First-principles data

Q: What does sX-LDA give for the (11-20) surface plane of HfTeH2 [No. 160] (thickness t = 7.1 Å)?
A: The EA is 4.1 eV.

Task: estimate the SOGGA result for a neutral vacant silver site (Va_Ag) in BaSrPdAg [No. 216] (relative to the pure elements, supercell of 32 atoms).
Answer: E_f 0.2 eV

Task: estimate the optB86b-vdW result for the (11-20) surface of KIrS2 [R-3m] (3.7 Å film) (remark: doubtful: it includes the strain energy of another functional's geometry).
Answer: surface energy per unit area 0.8 J/m²

Q: What does PET-MAD-S 1.6 (machine-learned potential) give for HfNbCN [No. 156]?
A: The cell volume per atom is 11 A^3/atom.

Task: estimate the PBEsol result for Pd4Fe7PtCo4Ni4 [No. 107].
Answer: mean density of states in a window of roughly ±0.4 eV centred on E_F 0.969 states/eV per atom, spin polarization near the Fermi level -52.86 %, largest on-site spin moment 3.220 Bohr magnetons and ΔE_mix vs. P4mm PdFe2CoNi and P4mm PdPt2CoNi -18.24 meV/atom

Q: What does PET-MAD-S 1.6+D3(BJ) (machine-learned potential) give for SrCaIn2Al2TeSe7 [No. 1]?
A: The cell volume per atom is 28 A^3/atom.

Q: What does PBEsol give for a neutral Cu vacancy (8-fold site) in MgLa2Cu3Zn4 [P-4m2] (30-atom cell, from the pure elements)?
A: The E_f is 0.9 eV.

Task: estimate the HSE06 result for the (11-20) surface plane of Rb2YScS4 [No. 164] (thickness t = 5.9 Å).
Answer: EA 1.9 eV

Q: What does PBEsol+DMFT give for Nb2WVS8 [Pmm2]?
A: The maximum PM-phase persistent d-shell moment is 0.336 Bohr magnetons and the highest instantaneous on-site magnetic moment of the d electrons is 1.813 Bohr magnetons.

Q: What does PBEsol give for the (11-20) surface plane of Cd3Zn2S2Te3 [No. 160] (thickness t = 4.3 Å)?
A: The ionization potential is 5.6 eV.

Q: What does mBEEF give for a (001) film of AuAgIn (about 9 Å thick)?
A: The mean density of states in a window of roughly ±0.2 eV centred on E_F is 0.284 states/eV per atom.

Task: estimate the HSE06 result for a neutral vacant indium site (Va_In) (site 5 of 5) in In5GaP5As [No. 25] (relative to the pure elements, supercell of 24 atoms) (remark: doubtful: it includes the strain energy of another functional's geometry).
Answer: E_f 4.1 eV